DFT results

When KFe2Cr2O7 (P312) is calculated with r2SCAN+U, the magnetic moment is 0.00 μB/atom. We ran r2SCAN on UPtAs (P6₃/mmc) and found that its magnetic moment is 0.00 μB/atom. When Mn₂C (P3̄1m) is calculated with r2SCAN, the magnetic moment is 1.76 μB/atom. We ran r2SCAN on La₂MoO₆ (C2/c) and found that its magnetic moment is 0.00 μB/atom.